Computed values

formula  system  method  remark  effective coordination number (ECN) of barium  Δr_max(Ba) from the ideal site [Å]  Δr_max(O) from the ideal site [Å]
B1 SrO with 1 substitutional Ba on the Sr sublattice per 16-formula-unit supercell  stress-free, space group Im-3m  r²SCAN+rVV10  not checked against measurements  6  0.00  0.08